| Crystal | Space group | Case | Theory | Result |
|---|---|---|---|---|
| SrPt6As2 | Pa-3 | wavelength: 532, thickness: 10 | PBEsol, from the optical spectrum | intraband plasma energy ħω_p 1.75 eV |
| VW2B4 | Immm | - | DFT (r2SCAN) | theoretical density 11.79 g/cm^3; E<sub>hull</sub> (compound itself excluded from the hull) 33 meV/atom; cohesive energy per atom 6.99 eV atom⁻¹; density of states at the Fermi level 0.30 per eV per atom |